Calculated properties

Crystal & Case & Functional & Remark & Result \\
\hline
amorphous SiO$_{2}$ with a surface OH density of 4.1 nm⁻² & Hf atom (bonded to 4 F, and to 2 O of the surface) of intact adsorbed HfF4, coverage 0.69 × 10¹⁴ cm⁻² & r2SCAN ΔSCF on r2SCAN+rVV10 geometries & its lab check passed, but had no case like this; one small patch, and a learned potential made the glass; the surface is metastable, as it has a lower form; its calibration, in a metal, may not carry over; less sure for a transition metal in a compound & Hf 4f7/2 binding energy (referenced to the vacuum level of the adsorbate-free surface, calibrated to one measured line) 23.27 eV \\
amorphous InGaZnO$_{4}$ with a low mass density of 5.24 g cm⁻³ & O atom (bonded to 2 In and 2 Zn; 3.78 Å from the defect) at interstitial H (charge -1; as H on metal; nearest metals Zn at 1.6 Å, Zn at 2.6 Å, Ga at 2.7 Å, Zn at 3.1 Å and In at 3.1 Å) & r²SCAN & not checked against measurements; a learned potential made the glass; usually not the lowest form at this charge; without the cell's charged background, about 0.2 eV higher per unit of positive charge; with the core hole its sign may differ & initial-state chemical shift of the O 1s binding energy from its mean in the defect-free film 0.34 eV; initial-state ΔBE(O 1s) vs. the same atom without the defect -0.03 eV \\
otherwise clean Si(001)-2×1, strained by −1.5% in its plane & reaction SiH2* → SiH* + H* (decomposition of an adsorbed fragment; the group's H moves to a surface Si atom that is bonded to its site) bridging neighbouring atoms of two dimers in one row (Si and Si), 2.29 nm² cell & r2SCAN+rVV10 & - & zero-point vibrational energy correction to the barrier height -0.09 eV \\
the first transition state in the aqueous cleavage of the Si-N bond of Si(NHSiH3)2(NH2)-NH2 (a cluster model of silicon nitride) by HF2⁻ & 3 further explicit waters, etchant at 1 mol/L, associative path; at this point: Si-F forms & ωB97M-V/SMD//B3LYP-D4 & - & Si-N WBO (bond to leaving group) 0.82; IAO-derived charge of the silicon center 1.75 e; leaving-nitrogen IAO charge -1.00 e; Si-F Wiberg bond order (forming bond) 0.12 \\
near-interfacial O_i defect in an a-HfO$_{2}$/a-InGaZn$_{4}$O$_{7}$ stack & 3.1 Å into the amorphous InGaZn4O7 from interface 1, bonded to 1 Ga + 1 In + 2 Zn at charge 0, bonded to 1 Ga + 1 In + 2 Zn at charge -2 & HISS & one site in one model; includes a wider rearrangement of the stack; the same calculation in HSE06 missed its lab check & defect effective U parameter centered on charge state -1 -0.77 eV \\
atomic C on the Ru(10-10) surface & 1.4 C atoms/nm², most stable site & BEEF-vdW on rescaled rev-vdW-DF2 geometries & the same calculation in rev-vdW-DF2 missed its lab check on pure metals & C adsorption energy relative to gas-phase CH$_{4}$ − 2 H$_{2}$ (negative = exothermic) 1.58 eV \\